Calculated properties

According to DFT-HSE06, LaCoGa5 (space group P4/mmm) has a frequency of the lowest Γ-point optical mode (negative values denote imaginary frequencies) of 62.88 cm-1.
At the r2SCAN+D3(BJ) level, monoclinic Hf2SnS4TeSe (space group Cm) (shear strain of +2.25% between the [100] and [010] directions) shows a density of states N(E) averaged over approximately EF ± 0.2 eV of 0.225 states/eV per atom and a tangential stress of 0.245 GPa.